formula  case  functional  remark  result
F atom transfer from adsorbed SiFCH3 to the Si-terminated (112) surface of tetragonal WSi2, leaving SiCH3*  -  harmonic transition-state theory on rev-vdW-DF2  this method missed its lab check on barriers; the surface itself rearranges; a lower minimum than the products' lies just after the saddle  log10 of the reverse rate constant in s⁻¹ at 300 °C, per site at unit coverages 4.1
bare (110) face of tungsten  reaction HfCp(NMe2)3 → C11H22HfN3* + H* (by C-H scission; HfCp(NMe2)3 = (cyclopentadienyl)tris(dimethylamido)hafnium) at a full inhibitor layer of butanethiol (bound by BuSH → C4H9* + S* + ½ H2; 2.7 per nm²), 1.48 nm² slab cell, gas phase at 10 Pa  transition-state theory on r2SCAN+rVV10  not checked against measurements; an unconfirmed saddle; the inhibitors move aside, over an unknown barrier; with estimated vibrations  Arrhenius activation energy of the reaction from the adsorbed state at 250 °C 1.36 eV; log10 of the prefactor of the reaction from the adsorbed state in s⁻¹ at 250 °C 8.2; decadic logarithm of the rate coefficient in s⁻¹ for reaction out of the adsorbed state at 250 °C -4.9; log10 of the rate constant of the reverse reaction in s⁻¹ at 250 °C 2.5; log10 of the reactive sticking coefficient at 250 °C -16.3
methyl-terminated OSG (SiCOH) with Me/Si = 1.0 (Si22C22O33H66 cell)  reaction Si-O + HCl → Si-Cl + H-O of one molecule with one Si-O bond, single typical site: bond length 1.63 Å, Si under attack with 3 O and 1 C neighbors, departing O with 2 Si neighbors and a bond angle of 133°  rev-vdW-DF2 on r2SCAN+rVV10 geometries  barely checked against measurements; the glass is a bond-switching model; probably about 0.2 eV too low, to judge by coupled cluster on molecules  E_TS (vs. free gas + empty glass) 1.20 eV; barrier to reaction from the molecule's energetically most favourable state beside the bond 1.21 eV
N vacancy close to the Si(001)/Si2N2O interface  distance to interface 2 = 3.2 Å, in a-Si2N2O, Si coordination number 3  TASK  one site in one model; a metastable level in HSE06; the same calculation in HSE06 missed its lab check  E(+1/0) − E_V, with E_V of Si 0.97 eV; E(0/-1) − E_V, with E_V of Si 0.40 eV